Computed values

crystal	symmetry	functional	result
SrSnC	P4/nmm	DFT (PBEsol)	elastic constant C33 133.5 GPa; elastic constant C44 35.80 GPa; Drude plasma energy ħω_p averaged over directions 2.580 eV; intraband plasma frequency ω_p (E ∥ ab) 2.705 eV; intraband plasma frequency ω_p (E ∥ c) 2.311 eV; (ρλ)_avg over directions 30.61 10⁻¹⁶ Ω m²
Sn2As2Te5	P-3m1, trigonal	rVV10	elastic constant C33 49.34 GPa; elastic constant C44 34.73 GPa; Poisson's ratio (Voigt–Reuss–Hill average) 0.243
ScInN2	P3m1	DFT (PBEsol)	elastic constant C33 157.4 GPa; elastic constant C44 48.92 GPa; Poisson's ratio (Voigt–Reuss–Hill average) 0.348; longitudinal sound velocity v_l (polycrystalline) 6.176 km s⁻¹; polycrystalline shear wave velocity 2.980 km s⁻¹; θ_D from the mean sound velocity 407.2 K
PbZrP2O8	P-3m1, trigonal	DFT (PBEsol)	elastic constant C33 96.33 GPa; elastic constant C44 43.03 GPa; Poisson's ratio (Voigt–Reuss–Hill average) 0.311; longitudinal sound velocity v_l (polycrystalline) 5.112 km s⁻¹; polycrystalline shear wave velocity 2.680 km s⁻¹; θ_D from the mean sound velocity 369.0 K
HfTa2VC3	R3m, rhombohedral	DFT (PBEsol)	elastic constant C33 372.4 GPa; elastic constant C44 40.13 GPa; Poisson's ratio (Voigt–Reuss–Hill average) 0.349; longitudinal sound velocity v_l (polycrystalline) 5.329 km s⁻¹; polycrystalline shear wave velocity 2.569 km s⁻¹; θ_D from the mean sound velocity 376.6 K
Ca3Sc4O9	R3, rhombohedral	DFT (PBEsol)	elastic constant C33 287.0 GPa; elastic constant C44 38.95 GPa; Poisson's ratio (Voigt–Reuss–Hill average) 0.313; longitudinal sound velocity v_l (polycrystalline) 7.864 km s⁻¹; polycrystalline shear wave velocity 4.104 km s⁻¹; θ_D from the mean sound velocity 585.5 K
Zr2AgAs4	P-4m2, tetragonal	DFT (PBEsol)	elastic constant C33 139.9 GPa; elastic constant C44 48.42 GPa; Poisson's ratio (Voigt–Reuss–Hill average) 0.289; longitudinal sound velocity v_l (polycrystalline) 4.977 km s⁻¹; polycrystalline shear wave velocity 2.712 km s⁻¹; θ_D from the mean sound velocity 336.3 K
Y4Pt3Pd	P4/mmm, tetragonal	HSE06 hybrid DFT	elastic constant C33 148.1 GPa; elastic constant C44 36.16 GPa; Poisson's ratio (Voigt–Reuss–Hill average) 0.348; longitudinal sound velocity v_l (polycrystalline) 3.954 km s⁻¹; polycrystalline shear wave velocity 1.907 km s⁻¹; θ_D from the mean sound velocity 230.6 K
SrPtZnAl2	I4mm	HSE06 hybrid DFT	elastic constant C33 112.8 GPa; elastic constant C44 40.88 GPa; Poisson's ratio (Voigt–Reuss–Hill average) 0.302; longitudinal sound velocity v_l (polycrystalline) 4.137 km s⁻¹; polycrystalline shear wave velocity 2.205 km s⁻¹; θ_D from the mean sound velocity 267.3 K
Cs2CaCdP2	P-4m2	N12	elastic constant C33 16.88 GPa; elastic constant C44 11.32 GPa; Poisson's ratio (Voigt–Reuss–Hill average) 0.198; longitudinal sound velocity v_l (polycrystalline) 2.951 km s⁻¹; polycrystalline shear wave velocity 1.811 km s⁻¹; θ_D from the mean sound velocity 189.8 K
CaMnRhP2	I-4m2	HSE06 hybrid DFT	elastic constant C33 116.7 GPa; elastic constant C44 85.62 GPa; Poisson's ratio (Voigt–Reuss–Hill average) 0.175; longitudinal sound velocity v_l (polycrystalline) 6.352 km s⁻¹; polycrystalline shear wave velocity 3.988 km s⁻¹; θ_D from the mean sound velocity 528.9 K
La2Rh3Au	R-3m, rhombohedral	DFT (PBEsol)	elastic constant C33 230.6 GPa; elastic constant C44 40.77 GPa; Drude plasma energy ħω_p averaged over directions 3.650 eV; intraband plasma frequency ω_p (E ∥ ab) 3.671 eV; intraband plasma frequency ω_p (E ∥ c) 3.607 eV; (ρλ)_avg over directions 14.93 10⁻¹⁶ Ω m²